First-principles data

When an O vacancy with added 2 H near the interface of monoclinic HfO2(001) on amorphous SiO2 (2.0 Å into the amorphous SiO2 from interface 1) is calculated with DFT-r2SCAN (remark: one site in one model; a nearby site is lower; a lower state of another sort isn't counted; not checked against measurements), the binding energy (positive if bound) relative to 2 separate atoms of interstitial H 3.2 Å into the amorphous SiO2 (Fermi level at the CBM of monoclinic HfO2) is 1.02 eV.